At the LDA level, alpha-boron oxide in P3₁21, no. 152 (uniaxially strained by +1.5% along [0001]) shows a conduction-band effective mass of 1.62 m_e.
According to HSE, CsPbInCl6 in P312 has a mean atomic volume of 37.7 Å^3/atom.
According to HSE, LaNiAs₂ in P4/nmm, no. 129 ((001) plane strained biaxially by -1%) has a DOS near E_F (about ±0.2 eV) of 0.430 states/eV per atom, a strain energy per atom of 2.360 meV per atom and an average in-plane stress (tensile positive) of -1.537 GPa.
At the PET-OMAD-S (machine-learned potential) level, In₄B₃As₇ in R3m, no. 160 shows a mean atomic volume of 21.6 Å^3/atom.
According to SevenNet-0 (machine-learned potential), uranium diarsenide in Pnma, no. 62 (+3.6% (100) biaxial strain, out-of-plane dimension fixed) has a strain energy per atom of 31.31 meV per atom and an average in-plane stress (tensile positive) of 5.920 GPa.
According to HSE, CaSnN₂ in P4/nmm, no. 129 has a crystal density of 4.965 g/cm^3, a mean NN distance of 2.114 Å, a lattice parameter a of 3.879 Å, a lattice parameter c of 8.303 Å and an avg. NN distance at the Sn site (5 neighbors) of 2.116 Å.
At the optB86b-vdW level, Nb₂SiC in P6₃/mmc, no. 194 shows a calculated E_g of 0.00 eV.
According to PET-OMat-S (machine-learned potential), Pt₄Au₂Ag₃ in C2/m, no. 12 (remark: without LO-TO splitting) has a maximum zone-center phonon frequency (no LO-TO splitting) of 166 cm^-1.
According to PBEsol+SOC, niobium carbide in P-6m2, no. 187 (uniaxially strained by +0.8% along [0001]) has a DOS near E_F (about ±0.2 eV) of 0.844 states/eV per atom and a Fermi velocity averaged over the Fermi surface of 3.563 10⁵ m/s.
According to r²SCAN, Mg3WPd12 in P4/mmm (at 12 GPa) has a relative volume change of -6.133 %.
At the rVV10 level, Kr in P63/mmc shows a bulk modulus B_0 of 5 GPa. Measurements on Kr (fcc, Fm-3m) find a bulk modulus of 3.5 GPa (low temperature).
According to mBEEF, CsTaI₆ in C2/m, no. 12 has a conduction-band effective mass of 1.42 m_e.